First-principles data

rev-vdW-DF2 predicts that the reaction CH3C(CH2)CH2* → CH3C(CH)CH2* + H* on Mo(110) (remark: not checked against measurements) has a ΔEr (each adsorbed species calculated separately) of -0.37 eV.
RPBE//rev-vdW-DF2 gives the reaction Ru(dmbd)(CO)3* → Ru(dmbd)(CO)2* + CO* on Ru(10-15) (dmbd: 2,3-dimethylbutadiene) (remark: this method puts whole depositions too far uphill; a bond is so stretched that an adsorbate may be little more than its pieces) a ΔEr (each adsorbed species calculated separately) of -1.50 eV.